Simulation summary

Q: What does r²SCAN+rVV10 give for the reaction [S]* + HfCp(NMe2)3 → NMe2* + [S]Hf(C5H5)(NMe2)2* (HfCp(NMe2)3 = (cyclopentadienyl)tris(dimethylamido)hafnium) at a full inhibitor layer of benzenethiol (bound by PhSH → C6H5* + S* + ½ H2; 2.0 per nm²) on bare W(110) (1.48 nm² cell) (remark: not checked against measurements)?
A: The reaction energy (from the separated reactants to the adsorbed products) is -0.22 eV and the reaction energy (from the separated reactants to the separated products) is 3.25 eV.

Q: What does rev-vdW-DF2 give for the reaction Mo(PhEt)2* + O* → Mo(PhEt)* + cyclo[C(CH2CH3)CHCH(O)CHCHCH]* on Mo(111) (PhEt: ethylbenzene) (remark: this method puts whole depositions too far uphill)?
A: The reaction energy (each species adsorbed separately) is -2.53 eV.

Q: What does optB88-vdW//rev-vdW-DF2 give for the surface reaction Al(CH3)2Cl* + TaI5* ⟶ Al(CH3)2ClI* + TaI4* on the Al-terminated Al3Ta(110) slab (remark: this method puts whole depositions too far uphill)?
A: The reaction energy (each species adsorbed separately) is -1.08 eV.

Task: estimate the rev-vdW-DF2//r²SCAN+rVV10 result for the etch step (*Ge)2(*GeH)SiH + H2O2(g) → (*Ge)2SiH(OH) + *GeH(OH) (H2O2 breaking the Si-Ge dimer bond; Ge in place of three of the site's Si neighbours) on Si(100) 2×1 with both atoms of every dimer bearing one H (1.18 nm² cell) (remark: not checked against measurements).
Answer: reaction energy (from the separated reactants to the product) -4.37 eV

Q: What does rev-vdW-DF2 give for the reaction CH2CHCHCH2O* → CH2CHCHCH2* + O* on Ru(0001) (remark: not checked against measurements)?
A: The reaction energy (each species adsorbed separately) is -1.00 eV.

Task: estimate the optB88-vdW//rev-vdW-DF2 result for CH3OH(ads) → CH3(ads) + OH(ads) on ScSi(010) (Sc/Si termination, cell axes c < a < b) (remark: not checked against measurements; the program warned about an electronic state).
Answer: reaction energy (each species adsorbed separately) -2.00 eV

Q: What does rev-vdW-DF2 give for the reaction AlH(Cp)* → AlH* + (Cp)* on Al/Co-terminated CoAl(110) (remark: this method puts whole depositions too far uphill)?
A: The reaction energy (each species adsorbed separately) is 0.23 eV.

Q: What does rev-vdW-DF2 give for the reaction Al(C2H5)(Cp)* → Al(Cp)* + C2H5* on Al-terminated RuAl(100) (remark: this method puts whole depositions too far uphill)?
A: The reaction energy (each species adsorbed separately) is 0.44 eV.

Task: estimate the r²SCAN+rVV10//rev-vdW-DF2 result for TiI2* dissociation into TiI* and I* on the Si-terminated C49-TiSi2(021) surface (a < c < b) (remark: this method puts whole depositions too far uphill).
Answer: reaction energy (each species adsorbed separately) -0.29 eV

Q: What does r²SCAN+rVV10//rev-vdW-DF2 give for SiH2N(C(CH3)(NCH(CH3)2))(CH(CH3)2)* → iPr-amd* + SiH2* on the Ni-terminated δ-Ni2Si(100) surface (axes b < a < c) (iPr-amd: N,N'-diisopropylacetamidinate) (remark: not checked against measurements)?
A: The reaction energy (each species adsorbed separately) is 0.20 eV.

Task: estimate the r²SCAN+rVV10//rev-vdW-DF2 result for the reaction Ni(dmap)* → Ni* + dmap* on Ni(111) (dmap: 1-dimethylamino-2-propoxide) (remark: this method puts whole depositions too far uphill).
Answer: reaction energy (each species adsorbed separately) 0.21 eV

Task: estimate the rev-vdW-DF2//r²SCAN+rVV10 result for the reaction O-H* + Ru(PhEt)(Et-chd) → O-Ru(PhEt)(Et-chd·H)* (Ru(PhEt)(Et-chd) = (1-ethyl-1,4-cyclohexadiene)(ethylbenzene)ruthenium) on a-Ta2O5 (4.7 OH/nm²) (1.27 nm² cell) (remark: not checked against measurements; a structure isn't fully relaxed; one patch of a glass that a learned potential made; the path runs on past a lower product; the slab has a lower form).
Answer: reaction energy (from the separated reactants to the adsorbed products) -0.71 eV

Task: estimate the r²SCAN+rVV10//rev-vdW-DF2 result for the NH2* + O* → NH* + OH* step on the (111) surface of NiSi with mixed Ni/Si termination (remark: not checked against measurements).
Answer: reaction energy (each species adsorbed separately) 0.31 eV

Task: estimate the ωB97M-V//r²SCAN+rVV10 result for the reaction SiH4 → SiH3* + H* (opening one of the surface's Si-Ge bonds) on Cl/Si0.5Ge0.5(100)-(2×1) (two Cl per dimer, one on each atom) (1.22 nm² cell) (remark: not checked against measurements; one random arrangement of the alloy).
Answer: reaction energy (from the separated reactants to the adsorbed products) 0.21 eV

Q: What does rev-vdW-DF2 give for SiCl4(a) → SiCl3(a) + Cl(a) on the (110) face of CsCl-prototype RuSi terminated by both Ru and Si (remark: not checked against measurements)?
A: The reaction energy (each species adsorbed separately) is -1.08 eV.

Q: What does r²SCAN+rVV10//rev-vdW-DF2 give for the reaction Si2H6* + Cl* → SiH3SiH2* + HCl* on Mo/Si-terminated tetragonal MoSi2(110) (remark: not checked against measurements; an adsorbate has partly split)?
A: The reaction energy (each species adsorbed separately) is 0.83 eV.

Task: estimate the optB88-vdW//rev-vdW-DF2 result for cyclo[CH(SiCl)CHCHCHCH]* -> (Cp)* + SiCl* on Si-terminated NbSi2(10-12) (remark: not checked against measurements).
Answer: reaction energy (each species adsorbed separately) -0.29 eV

Task: estimate the RPBE//rev-vdW-DF2 result for I atom transfer from adsorbed AlH(CH3)I to the Al-terminated Al3Ti(110) surface, leaving AlH(CH3)* (remark: this method puts whole depositions too far uphill).
Answer: reaction energy (each species adsorbed separately) 0.00 eV

Q: What does RPBE//rev-vdW-DF2 give for the reaction of adsorbed NH3 with adsorbed Cl to form adsorbed NH2 and adsorbed HCl on the Si-terminated (111) facet of NiSi2 (remark: not checked against measurements)?
A: The reaction energy (each species adsorbed separately) is 0.97 eV.

Task: estimate the ωB97M-V//r²SCAN+rVV10 result for the ligand transfer O* + TiF4 → O-TiF3* + F*, which hands F to a top Hf atom (originally bonded to 5 O) on bare amorphous HfO2 (1.19 nm² cell) (remark: not checked against measurements; one patch of a glass that a learned potential made).
Answer: reaction energy (from the separated reactants to the product) -2.32 eV and reaction energy (from the separated reactants to the product, at the best site found) -3.60 eV

Q: What does r²SCAN+rVV10//rev-vdW-DF2 give for the loss of one I atom from adsorbed AlI2 to the Al/Sc-terminated Al3Sc(111) surface, leaving AlI* and I* (remark: this method puts whole depositions too far uphill)?
A: The reaction energy (each species adsorbed separately) is -0.33 eV.

Q: What does RPBE//rev-vdW-DF2 give for the reaction CoH(PF3)* → Co(PF3)* + H* on Co/Si-terminated CoSi(100) (remark: this method puts whole depositions too far uphill)?
A: The reaction energy (each species adsorbed separately) is 0.45 eV.

Q: What does optB88-vdW//r²SCAN+rVV10 give for the reaction O-[C3H9Si]* + HfCl4 → O-HfCl3* + [C3H9Si]Cl at a full inhibitor layer of (dimethylamino)trimethylsilane (bound by SiMe3(NMe2) + H* → SiC3H9* + C2H7N; 2.7 per nm²) on amorphous MoO3 with 4.1 OH per nm² (a model of molybdenum's native oxide) (1.46 nm² cell) (remark: not checked against measurements; one patch of a glass that a learned potential made)?
A: The reaction energy (from the separated reactants to the adsorbed products) is 0.46 eV and the reaction energy (from the separated reactants to the separated products) is 0.23 eV.

Task: estimate the HSE06-D3(BJ)//r²SCAN+rVV10 result for the reaction N-H* + Hf(NMe2)4 → N-Hf(NMe2)3* + HNMe2 (first ligand exchange) on amorphous Si3N4 with 4.3 NH2 and 4.3 NH per nm² (1.16 nm² cell) (remark: not checked against measurements; one patch of a glass that a learned potential made).
Answer: reaction energy (from the separated reactants to the separated products, at the best site found) -1.41 eV